When conduction-band electrons in CaGa2Se2S2 (No. 66) is calculated with HSE06 + spin-orbit coupling, the Seebeck coefficient at 900 K and a carrier concentration of 1e+18 cm⁻³ is -651 uV/K, the Seebeck coefficient at 900 K and a carrier concentration of 1e+19 cm⁻³ is -454 uV/K, the Seebeck coefficient at 900 K and a carrier concentration of 1e+20 cm⁻³ is -264 uV/K and the Seebeck coefficient at 900 K and a carrier concentration of 1e+21 cm⁻³ is -102 uV/K.
When holes in In3AlSb4 (I-42m) is calculated with r2SCAN + spin-orbit coupling (remark: The undoped crystal's own electrons and holes change the coefficient by 10 μV/K or more up to 10¹⁸ per cm³ at 600 K and up to 10¹⁹ at 900 K, and the second set's often at heavier doping and lower temperature too. Those values, of which some even have their sign reversed, hang on the gap, and on giving electrons and holes the same relaxation time. r2SCAN usually makes a gap too narrow. HSE06 gives these bands a gap of 0.64 eV), the Seebeck coefficient at 900 K and a carrier concentration of 1e+18 cm⁻³ is -34 uV/K, the Seebeck coefficient at 900 K and a carrier concentration of 1e+19 cm⁻³ is 344 uV/K, the Seebeck coefficient at 900 K and a carrier concentration of 1e+20 cm⁻³ is 193 uV/K and the Seebeck coefficient at 900 K and a carrier concentration of 1e+21 cm⁻³ is 79 uV/K.
We ran HSE06 on conduction-band electrons in DyMgIn (No. 189) and found that its Seebeck coefficient at 900 K and a carrier concentration of 1e+18 cm⁻³ is -26 uV/K, its Seebeck coefficient at 900 K and a carrier concentration of 1e+19 cm⁻³ is -27 uV/K, its Seebeck coefficient at 900 K and a carrier concentration of 1e+20 cm⁻³ is -28 uV/K and its Seebeck coefficient at 900 K and a carrier concentration of 1e+21 cm⁻³ is -34 uV/K.
When conduction-band electrons in elpasolite-type (NH4)2NaInF6 is calculated with HSE06 + spin-orbit coupling, the Seebeck coefficient at 900 K and a carrier concentration of 1e+18 cm⁻³ is -560 uV/K, the Seebeck coefficient at 900 K and a carrier concentration of 1e+19 cm⁻³ is -363 uV/K and the Seebeck coefficient at 900 K and a carrier concentration of 1e+20 cm⁻³ is -177 uV/K.
When holes in the valence band of Sr3P14 (No. 14) is calculated with r2SCAN + spin-orbit coupling, the Seebeck coefficient at 900 K and a carrier concentration of 1e+18 cm⁻³ is 793 uV/K, the Seebeck coefficient at 900 K and a carrier concentration of 1e+19 cm⁻³ is 595 uV/K, the Seebeck coefficient at 900 K and a carrier concentration of 1e+20 cm⁻³ is 397 uV/K and the Seebeck coefficient at 900 K and a carrier concentration of 1e+21 cm⁻³ is 200 uV/K.
When conduction-band electrons in La2TeO6 (No. 19) is calculated with HSE06 + spin-orbit coupling, the Seebeck coefficient at 900 K and a carrier concentration of 1e+18 cm⁻³ is -580 uV/K, the Seebeck coefficient at 900 K and a carrier concentration of 1e+19 cm⁻³ is -382 uV/K, the Seebeck coefficient at 900 K and a carrier concentration of 1e+20 cm⁻³ is -194 uV/K and the Seebeck coefficient at 900 K and a carrier concentration of 1e+21 cm⁻³ is -45 uV/K.
We ran HSE06 + spin-orbit coupling on holes in the valence band of rock salt RbI (No. 225) and found that its Seebeck coefficient at 900 K and a carrier concentration of 1e+18 cm⁻³ is 778 uV/K, its Seebeck coefficient at 900 K and a carrier concentration of 1e+19 cm⁻³ is 580 uV/K, its Seebeck coefficient at 900 K and a carrier concentration of 1e+20 cm⁻³ is 382 uV/K and its Seebeck coefficient at 900 K and a carrier concentration of 1e+21 cm⁻³ is 195 uV/K.
When conduction-band electrons in TmMoO4Cl (No. 12) is calculated with r2SCAN + spin-orbit coupling, the Seebeck coefficient at 900 K and a carrier concentration of 1e+18 cm⁻³ is -692 uV/K, the Seebeck coefficient at 900 K and a carrier concentration of 1e+19 cm⁻³ is -494 uV/K, the Seebeck coefficient at 900 K and a carrier concentration of 1e+20 cm⁻³ is -299 uV/K and the Seebeck coefficient at 900 K and a carrier concentration of 1e+21 cm⁻³ is -124 uV/K.
We ran r2SCAN + spin-orbit coupling on holes in the valence band of Mg3In2S6 (No. 146) and found that its Seebeck coefficient at 900 K and a carrier concentration of 1e+18 cm⁻³ is 738 uV/K, its Seebeck coefficient at 900 K and a carrier concentration of 1e+19 cm⁻³ is 539 uV/K, its Seebeck coefficient at 900 K and a carrier concentration of 1e+20 cm⁻³ is 341 uV/K and its Seebeck coefficient at 900 K and a carrier concentration of 1e+21 cm⁻³ is 144 uV/K.
When conduction-band electrons in Ag2CuSbS4 (No. 121) is calculated with r2SCAN + spin-orbit coupling (remark: The undoped crystal's own electrons and holes change the coefficient by 10 μV/K or more up to 10¹⁸ per cm³ at 300 K, up to 10¹⁹ at 600 K and up to 10²⁰ at 900 K, and the second set's often at heavier doping and lower temperature too. Those values hang on the gap, and on giving electrons and holes the same relaxation time. r2SCAN usually makes a gap too narrow. HSE06 gives these bands a gap of 0.68 eV), the Seebeck coefficient at 900 K and a carrier concentration of 1e+18 cm⁻³ is -63 uV/K, the Seebeck coefficient at 900 K and a carrier concentration of 1e+19 cm⁻³ is -79 uV/K and the Seebeck coefficient at 900 K and a carrier concentration of 1e+20 cm⁻³ is -148 uV/K.
We ran r2SCAN + spin-orbit coupling on electrons in NbV3O10 (P-4m2) and found that its Seebeck coefficient at 900 K and a carrier concentration of 1e+18 cm⁻³ is -745 uV/K, its Seebeck coefficient at 900 K and a carrier concentration of 1e+19 cm⁻³ is -548 uV/K, its Seebeck coefficient at 900 K and a carrier concentration of 1e+20 cm⁻³ is -350 uV/K and its Seebeck coefficient at 900 K and a carrier concentration of 1e+21 cm⁻³ is -154 uV/K.
When conduction-band electrons in Cu2B2Se3S (No. 5) is calculated with r2SCAN + spin-orbit coupling, the Seebeck coefficient at 900 K and a carrier concentration of 1e+18 cm⁻³ is -609 uV/K, the Seebeck coefficient at 900 K and a carrier concentration of 1e+19 cm⁻³ is -413 uV/K, the Seebeck coefficient at 900 K and a carrier concentration of 1e+20 cm⁻³ is -235 uV/K and the Seebeck coefficient at 900 K and a carrier concentration of 1e+21 cm⁻³ is -102 uV/K.